First-principles data

r2SCAN meta-GGA gives a (01-12)-oriented surface of rhombohedral Sn16TeS31 (No. 160) a γ_surf of 0.42 J/m².
r2SCAN+rVV10 predicts that a (0 1 0)-oriented surface of monoclinic LaIn3I6 (No. 14) (remark: perhaps lowered by a distortion) has a γ_surf of 0.25 J/m².
r2SCAN meta-GGA gives a (1 0 0)-oriented surface of orthorhombic CaMgPb (No. 62) a γ_surf of 0.72 J/m².
DFT (PBEsol) gives a (3 1 0)-oriented surface of cubic LiTb16P15 (No. 229) a γ_surf of 1.07 J/m².
r2SCAN meta-GGA predicts that a (3 1 1)-oriented surface of cubic Y16TiRh15 (No. 225) has a γ_surf of 1.43 J/m².
r2SCAN+rVV10 gives a (0001)-oriented surface of trigonal Mg2Al2S5 (No. 164) a γ_surf of 0.12 J/m².
r2SCAN meta-GGA gives a (1 1 1)-oriented surface of orthorhombic NbNiAs (No. 62) (spin-paired calculation) a γ_surf of 1.66 J/m².
r2SCAN meta-GGA predicts that the (013) surface of W3Mn3B4 (Amm2) has a γ_surf of 3.10 J/m².
r2SCAN meta-GGA gives a (1 1 2)-oriented surface of tetragonal Tl24Zn7SnCl40 (No. 119) a γ_surf of 0.19 J/m².
r2SCAN+rVV10 predicts that a (0001)-oriented surface of rhombohedral NaSmTe2 (No. 166) has a γ_surf of 0.46 J/m².
r2SCAN meta-GGA predicts that a (1 3 0)-oriented surface of orthorhombic gallium(III) telluride (No. 44) has a γ_surf of 0.24 J/m².
r2SCAN+rVV10 gives a (2 1 1)-oriented surface of tetragonal CuGaGeTe4 (No. 82) (remark: may be polar) a γ_surf of 0.54 J/m².